Computed values

According to HSE06-D3(BJ)//r2SCAN+rVV10, the reaction MoOF4 → MoOF3* + F* at a full inhibitor layer of bis(dimethylamino)dimethylsilane (bound by SiMe2(NMe2)2 + H* → SiC4H12N* + C2H7N; 2.1 per nm²), less one molecule per cell, on amorphous SiO₂ surface bearing 4.1 OH groups per nm² (lateral cell area: 1.45 nm²) (remark: not checked against measurements; one patch of a glass that a learned potential made; the reference layer relaxed to a lower form; the slab has a lower form) has a transition-state energy (relative to the separated reactants) of 1.00 eV, a shift of the transition-state energy by the inhibitor (inhibited less uninhibited surface, each at its best site) of 1.16 eV and a reaction energy (from the separated reactants to the adsorbed products) of -0.92 eV.

According to r2SCAN+rVV10, the reaction Si-N + H2O → Si-OH + H-N of one molecule with one Si-N bond in amorphous SiOCN with 11% H (modelled as Si40O40N18C10H14) (lowest found in a search over such bonds) (remark: barely checked against measurements; the glass is a bond-switching model; probably about 0.2 eV too low, to judge by coupled cluster on molecules; the attacked bond doesn't fully break) has a transition-state energy (relative to the free gas and the empty glass) of 0.11 eV.

According to optB88-vdW//r2SCAN+rVV10, the reaction Ru(dmbd)(CO)3 → C9H9O3Ru* + H* (by C-H scission; Ru(dmbd)(CO)3 = tricarbonyl(2,3-dimethylbutadiene)ruthenium) at a full inhibitor layer of butylphosphonic acid (bound by BuPO3H2 → PC4H10O3* + ½ H2; 5.7 per nm²), less one molecule per cell, on clean ruthenium (0001) surface (lateral cell area: 1.57 nm²) (remark: not checked against measurements; from a constrained structure, not a true saddle; the reference layer relaxed to a lower form) has a transition-state energy (relative to the separated reactants) of 3.41 eV, an activation barrier (from the adsorbed state) of 4.03 eV and a shift of the transition-state energy by the inhibitor (inhibited less uninhibited surface, each at its best site) of 6.28 eV.

At the optB88-vdW//r2SCAN+rVV10 level, the reaction HfCp2Cl2 → Hf(C5H5)2Cl* + Cl* (HfCp2Cl2 = dichlorobis(cyclopentadienyl)hafnium) at a full inhibitor layer of (dimethylamino)trimethylsilane (bound by SiMe3(NMe2) → SiC5H14N* + ½ H2; 2.0 per nm²) on clean tungsten (110) surface (lateral cell area: 1.48 nm²) (remark: not checked against measurements; its electronic state is in doubt; the inhibitors move aside, over an unknown barrier) shows a transition-state energy (relative to the separated reactants) of 0.38 eV and an activation barrier (from the adsorbed state) of 1.14 eV.

At the r2SCAN+rVV10 level, the reaction O-H* + Ru(tmm)(CO)3 → O-Ru(CO)3(tmm·H)* (Ru(tmm)(CO)3 = tricarbonyl(trimethylenemethane)ruthenium) at a full inhibitor layer of acetylacetone (enol) (bound by Hacac + OH* → C5H7O2* + H2O; 3.6 per nm²), less one molecule per cell, on amorphous Al₂O₃ surface bearing 7.2 OH groups per nm² (lateral cell area: 1.11 nm²) (remark: not checked against measurements; an unconfirmed saddle; one patch of a glass that a learned potential made; the slab has a lower form) shows a transition-state energy (relative to the separated reactants) of 1.31 eV, an activation barrier (from the adsorbed state) of 1.77 eV and a shift of the transition-state energy by the inhibitor (inhibited less uninhibited surface, each at its best site) of 0.84 eV.

At the ωB97M-V//r2SCAN+rVV10 level, the reaction HfCl4 → HfCl3* + Cl* at a full inhibitor layer of acetic acid (bound by AcOH + OH* → C2H3O2* + H2O; 6.7 per nm²) on amorphous HfO₂ surface bearing 6.7 OH groups per nm² (lateral cell area: 1.19 nm²) (remark: not checked against measurements; from a constrained structure, not a true saddle; one patch of a glass that a learned potential made; other bonds change too) shows a transition-state energy (relative to the separated reactants) of 2.28 eV, an activation barrier (from the adsorbed state) of 3.95 eV and a shift of the transition-state energy by the inhibitor (inhibited less uninhibited surface, each at its best site) of 4.83 eV.

According to r2SCAN+rVV10, the reaction [C2H3O2]* + Mo(cht)(CO)3 → [C2H3O2]Mo(cht)(CO)2* + CO (Mo(cht)(CO)3 = tricarbonyl(cycloheptatriene)molybdenum) at a full inhibitor layer of acetic acid (bound by AcOH + NH2* → C2H3O2* + NH3; 4.3 per nm²) on amorphous Si₃N₄ film surface with NH₂ and NH site densities of 4.3 and 4.3 nm⁻², respectively (lateral cell area: 1.16 nm²) (remark: not checked against measurements; an unconfirmed saddle; its edge-sharing tetrahedra may be unusually reactive; one patch of a glass that a learned potential made; the slab has a lower form) has a transition-state energy (relative to the separated reactants) of 0.97 eV and an activation barrier (from the adsorbed state) of 1.85 eV.

At the rev-vdW-DF2//r2SCAN+rVV10 level, the reaction [C4H9O3P]H* + MoO2Cl2 → [C4H9O3P]MoO2Cl* + HCl at a full inhibitor layer of butylphosphonic acid (bound by BuPO3H2 → PC4H10O3* + ½ H2; 5.9 per nm²), less one molecule per cell, on clean molybdenum (110) surface (lateral cell area: 1.54 nm²) (remark: not checked against measurements; from a constrained structure, not a true saddle; the reference layer relaxed to a lower form) shows a transition-state energy (relative to the separated reactants) of 1.45 eV.

According to optB88-vdW//r2SCAN+rVV10, the reaction [C4H10O3P]H* + MoO2Cl2 → [C4H10O3P]MoO2Cl* + HCl at a full inhibitor layer of butylphosphonic acid (bound by BuPO3H2 + OH* → PC4H10O3* + H2O; 4.5 per nm²) on hydroxylated (-111) surface of monoclinic ZrO₂, with 4.5 bridging OH groups per nm² (lateral cell area: 1.33 nm²) (remark: not checked against measurements; an unconfirmed saddle; the reference layer relaxed to a lower form) has a transition-state energy (relative to the separated reactants) of 0.24 eV and an activation barrier (from the adsorbed state) of 0.89 eV.

At the r2SCAN+rVV10 level, the reaction [C2H3O2]* + Mo(cht)(CO)3 → [C2H3O2]Mo(cht)(CO)2* + CO (Mo(cht)(CO)3 = tricarbonyl(cycloheptatriene)molybdenum) at a full inhibitor layer of acetic acid (bound by AcOH → C2H3O2* + ½ H2; 5.6 per nm²), less one molecule per cell, on bare TiN(100) surface (lateral cell area: 1.78 nm²) (remark: not checked against measurements; a spectator ligand has slipped on or left its metal; an unconfirmed saddle) shows a transition-state energy (relative to the separated reactants) of 1.38 eV and an activation barrier (from the adsorbed state) of 2.54 eV.